DFT results

## Li2SiSSe2 (Imm2)
TPSS results
remark: doubtful: it includes the strain energy of another functional's geometry
enthalpy of formation: -0.93 eV per atom

## Ga2AlPSb2 (Imm2)
WC results
calculated E_gap: 0.69 eV

## SrMg2CuGa (#107)
MS2 results
density of states N(E) averaged over approximately E_F ± 0.2 eV: 0.661 states/eV per atom

## CaPd2AsP3 (#44), +2.4% biaxial strain in the (001) plane
DFT (PBEsol) results
lowest zone-centre optic mode frequency (negative when imaginary): 16.78 cm-1